Calculated properties

clean (0001) facet of Ru, inhibitor layer of 1,3-dimethylimidazol-2-ylidene (bound by IMe → C5H7N2* + ½ H2), slab cell with a surface area of 1.57 nm²; optB88-vdW//r2SCAN+rVV10 (remark: r2SCAN+rVV10 missed its lab check on layers' densities and losses); reaction energy per added molecule from 3.8 to 4.4 per nm² 1.14 eV